Tl<sub>3</sub>Mg<sub>2</sub>CdF<sub>9</sub> [#164] by r2SCAN => electron density-of-states effective mass 1.3 m_0, effective DOS N<sub>c</sub> (T = 300 K) 3.5e+19 per cm³, splitting between the lowest and second-lowest conduction bands 1.06 eV, hole effective mass 4.4 m_0, m<sub>dh</sub>* 12 m_0, effective DOS N<sub>v</sub> (T = 300 K) 1.1e+21 per cm³
MoOSeCl7 [P-1] by r2SCAN+U+rVV10 => Mo 4d orbital occupancy per atom 3.8, VBM-referenced center of mass of the occupied Mo 4d partial DOS -3.91 eV, O 2p orbital occupancy per atom 4.3, VBM-referenced center of mass of the occupied O 2p partial DOS -4.01 eV, Se 4p orbital occupancy per atom 2.5, VBM-referenced center of mass of the occupied Se 4p partial DOS -5.70 eV
Cs<sub>3</sub>Rb<sub>2</sub>KF<sub>6</sub> [#12] by r2SCAN => Cs 5p orbital occupancy per atom 5.9, VBM-referenced center of mass of the occupied Cs 5p partial DOS -5.33 eV, Rb 4p orbital occupancy per atom 6.0, VBM-referenced center of mass of the occupied Rb 4p partial DOS -7.49 eV, K 3p orbital occupancy per atom 6.0, VBM-referenced center of mass of the occupied K 3p partial DOS -10.10 eV
GeP [#164] by r2SCAN+rVV10 => reflectance at 450 nm 53 %, reflectance at 550 nm 52 %, reflectance at 633 nm 55 %, reflectance at 650 nm 56 %
La3Gd5O12 [I212121] by r2SCAN => fully spin-polarised energy range at the top of the valence band 0.06 eV, E<sub>CBM</sub>(opposite spin) − E<sub>CBM</sub> 0.04 eV
La<sub>2</sub>Ir<sub>3</sub>AuSi<sub>4</sub> [#115] by r2SCAN => plasma energy 4.16 eV, Fermi velocity v<sub>F</sub> (rms) 5.00 ×10⁵ m/s, ρλ 14.8 ×10⁻¹⁶ Ω m², ω<sub>p</sub>,min 2.00 eV, maximum Drude plasma frequency 4.89 eV, ρ × λ (best axis) 10.7 ×10⁻¹⁶ Ω m²
NaCoRuCl<sub>6</sub> [#5] by r2SCAN+U => hole effective mass at 6° from the a axis 3.0 m_0, hole effective mass at 6° from the normal to the ab plane 4.9 m_0
CaAu<sub>5</sub>Zn [#119] by r2SCAN => electronic density of states N(E<sub>F</sub>) with SO coupling 0.30 per eV per atom
Sr<sub>2</sub>CaGe<sub>2</sub>N<sub>2</sub> [#11] by r2SCAN => width of the photon-energy range with hyperbolic dispersion 0.97 eV, average interband dielectric loss factor ε″ over the 800–2500 nm band 1.2
Sc<sub>3</sub>SiN [#221] by r2SCAN => position of the reflectivity dip 560 nm, reflectance at the dip minimum 27 %
CsBr<sub>2</sub>F [#123] by r2SCAN+rVV10 => dE_g/dP -16.7 meV/GPa, theoretical V(dE_g/dV) 0.32 eV, theoretical direct-gap volume deformation potential a<sub>V</sub> 0.07 eV, bulk modulus 19.1 GPa
CePtSi [#109] by r2SCAN => shortest Pt–Si distance 2.42 Å, shortest Ce–Pt distance 3.17 Å